Calculated properties

1. gaseous Zr(SH), name: (sulfanyl)zirconium: ωB97M-V//ωB97X-D3(BJ) (remark: a ground state's spin is unsure; the neutral has a lower form) ground state multiplicity M 4
2. lanthanum-doped HfO2, monoclinic P21/c polymorph, 6.25% cation-site substitution, 1.56% of O sites vacant as compensation, on a (001) polar-phase template at -1% epitaxial strain, in its own energetically favored orientation, one Hf30La2O63 quasirandom configuration: r²SCAN+rVV10 (remark: not checked against measurements) smallest pseudocubic lattice constant 4.993 Å, intermediate axis length of the pseudocubic unit cell 5.211 Å, length of the longest pseudocubic cell edge 5.300 Å